crystal; symmetry; system; theory; remark; result
amorphous InGaZnO₄ generated with a cooling rate of 270 K/ps; -; "O atom (neighbours Ga at 1.78 Å (which has 4 O), Zn at 1.94 Å (4 O), Zn at 2.00 Å (3 O); 2.73 Å from the defect) at an O vacancy holding one H (charge +1; as H on metal; the missing O was bonded to 1 In, 1 Ga and 2 Zn; nearest metals Zn at 1.6 Å, In at 2.2 Å, Zn at 2.6 Å, Ga at 3.1 Å and In at 3.4 Å)"; HSE06 ΔSCF on r²SCAN geometries; "not checked against measurements; a learned potential made the glass; includes a lasting rearrangement of the glass; without the cell's charged background, about 0.2 eV higher per unit of positive charge"; ΔBE(O 1s) relative to the O mean in the defect-free film -0.19 eV
rutile SnO2; P42/mnm; Al on Sn's site next to Ta on Sn's site, charge 0, atom: O with 1 Ta at 1.95 Å, 1 Al at 2.08 Å and 1 Sn at 2.10 Å, 1.9 Å from the defect; PBEsol ΔSCF on r²SCAN geometries; such values missed their lab check; O 1s XPS chemical shift relative to the defect-free host 0.06 eV